brookite TiO2 [Pbca] was studied in PBEsol, where its shear modulus (Hill average) equals 85.37 GPa, its Young's modulus (Hill average) equals 225.8 GPa, its Poisson's ratio (Hill average) equals 0.323, its longitudinal speed of sound in a polycrystal equals 8.855 km/s and its transverse speed of sound in a polycrystal equals 4.532 km/s. In experiments on TiO2 (phase not stated), the shear modulus is 112 GPa (298 K, isotropic average from single-crystal elastic constants) and the Young's modulus is 290 GPa (ceramic). In experiments on TiO2 (rutile, P42/mnm), the Poisson's ratio is 0.27, the longitudinal speed of sound is 9400 m/s (average value) and the transverse speed of sound is 5.076 km/s (single crystal, 298 K, Hill average from single-crystal constants, Brillouin scattering).